Calculations on a Zn atom (neighbours O at 1.97, 1.97, 1.99 and 1.99 Å; nearest metal Zn at 2.84 Å; 4.66 Å from the defect) at an O vacancy holding one H (charge 0; as H on metal; the missing O was bonded to 1 In, 1 Ga and 2 Zn; nearest metals Ga at 2.0 Å, Zn at 2.2 Å, In at 2.3 Å, Zn at 2.4 Å and In at 3.5 Å) in InGaZnO4 with an amorphous structure with LAK on r2SCAN geometries (remark: a learned potential made the glass; it may ionize in a larger cell; this form is never the stable one in HSE06) yield a s contribution to the local spin moment in the PAW sphere of 0.006 electrons, a p-orbital spin population in the atom's PAW sphere of 0.003 electrons and a d component of the site-projected spin magnetisation (PAW sphere) of 0.000 electrons.